First-principles data

PtIrScMg in P4mm; r²SCAN; lattice constant a 3.235 Å; lattice constant c 6.142 Å
TiHf₅C₃N₃ in P3m1, neutral vacancy on the N sublattice (site 1 of 3), 36-atom cell, from the pure elements; mBEEF (remark: doubtful: it includes the strain energy of another functional's geometry); formation energy 2.75 eV
ordered Zn₀.₅Cd₀.₅S₀.₂₅Te₀.₇₅ in Cmm2; PET-OMat-S (machine-learned potential); shear modulus (Hill average) 17.66 GPa; Young's modulus (Hill average) 46.49 GPa; highest zone-centre vibration of the computed cell 232.2 cm⁻¹; energy of mixing from Cd4STe3 and Zn4STe3 in the P-43m structure 9.981 meV/atom; Poisson's ratio (Hill average) 0.316; longitudinal speed of sound in a polycrystal 3.522 km/s
Sc₂LaNO₂ in P3̄m1; PBEsol; density of states within about 0.4 eV of the Fermi level 0.257 states/eV per atom
Ta2Fe3Ga in P63/mmc; PBEsol+DMFT; largest lasting moment of a d shell in the paramagnet 1.060 μB; largest instantaneous moment of a d shell 2.023 μB; mass enhancement of the quasiparticles 2.541
MnV₂GeN in I4/mcm; PBEsol+DMFT; largest lasting moment of a d shell in the paramagnet 2.022 μB; largest instantaneous moment of a d shell 2.699 μB
YPd2Sn in Fm-3m, (110) surface, 9.5 Å film; mBEEF; work function 3.49 eV
(010) LaRb₂CsF₆ surface in C2/m, 14.0 Å film; HSE06; calculated smallest direct gap 6.912 eV